the reaction Rh(acac)(CO)2* + O* → Rh(acac)(CO)* + CO2* on Rh(111), acac: acetylacetonate by rev-vdW-DF2 (remark: the saddle is only one stage's, and another may be higher; DFT didn't follow the whole path) → Rh–C distance in the transition state, breaking bond 1.98 angstrom, C–O distance in the transition state, forming bond 1.66 angstrom, ν‡ (magnitude of the imaginary frequency, fixed slab) 361 cm^-1, Q_ads^TS (Bader, net) -0.94 e, change in forward activation energy on including zero-point energy -0.02 eV